First-principles data

At the HSE06 on r2SCAN geometries level, R3m InGaZnO$_4$ with 11.1% of the In atoms replaced by Mn (1.4×10²¹ cm⁻³) (crystalline, separate Ga and Zn layers, periodic dopants (q = 0), undoped r2SCAN cell, w/o SOC) (remark: not checked against measurements) shows a mean energy of the majority-spin Mn d level in the conduction band (above the valence band edge) of 3.52 eV, a bottom of the majority-spin Mn d level in the conduction band (above the valence band edge) of 3.48 eV, a top of the majority-spin Mn d level in the conduction band (above the valence band edge) of 3.56 eV, a filling of the majority-spin Mn d level in the conduction band of 0.0 % and a share on Mn of the majority-spin Mn d level in the conduction band of 64 %.